K2TiTeS2 (#63) was studied in r2SCAN+rVV10, where its electron density of states mass equals 2.7 m_e, its effective density of conduction states at 300 K equals 1.1e+20 per cm³, its distance to the next conduction band equals 0.49 eV, its hole mass equals 0.74 m_e, its hole density of states mass equals 1.1 m_e and its effective density of valence states at 300 K equals 3.1e+19 per cm³.
NaLa2InSe4 (#10) was studied in r2SCAN+SOC, where its valence spin splitting equals 0.00 meV, its valence spin splitting coefficient α equals 0.00 eV Å, its conduction spin splitting equals 0.00 meV and its conduction spin splitting coefficient α equals 0.00 eV Å.